r²SCAN+U+rVV10 predicts that I7MnTl4 (P21/m, #11) has a mean Tl Bader volume of 31.5 Å^3, a mean Mn Bader volume of 16.4 Å^3 and a mean I Bader volume of 49.2 Å^3.
r²SCAN+rVV10 predicts that C11H16ClNO3 (P-1) has an energy above the convex hull of 119 meV per atom, a cohesive energy per atom of 4.65 eV/atom and a density ρ of 1.44 g/cc.